Simulation summary

r²SCAN+U gives a random substitutional alloy of GdxY1−xVO3 (x = 0.125) in Pnma, no. 62 an enthalpy of mixing of 0.3 meV/atom, an Ω (regular solution model) of 0.015 eV per shared site, a total spin moment per atom of 0.23 μ_B/atom, a ρ_calc of 5.76 g/cm3 and an excess volume relative to Vegard's law of 0.0 %. r²SCAN+rVV10 gives a random substitutional alloy of HfSe1.5S1.5 in P2_1/m, no. 11 an enthalpy of mixing of 11.3 meV/atom, an Ω (regular solution model) of 0.060 eV per shared site, a ρ_calc of 6.46 g/cm3 and an excess volume relative to Vegard's law of 0.8 %.